{"compound": "low quartz (SiO2)", "system": "N_O–Ga_Si pair, minimum-energy configuration at every charge state", "method": "hybrid DFT (HSE06)", "remark": "depends on the cell's size; its two charges lie on unlike sites or axes; not checked against measurements", "pressure coefficient of the transition level's height above the valence band (+1/0) [meV/GPa]": 131, "pressure coefficient of the transition level's depth below the conduction band (+1/0) [meV/GPa]": -26}
{"compound": "rhombohedral LaAlO3", "space_group": "R-3c", "system": "Ti on Al's site, in its lowest form at each charge", "method": "DFT (r2SCAN)", "remark": "rough, as the host's stress is far from linear; not checked against measurements", "pressure coefficient of the transition level's height above the valence band (+1/0) [meV/GPa]": 18, "pressure coefficient of the transition level's depth below the conduction band (+1/0) [meV/GPa]": -24}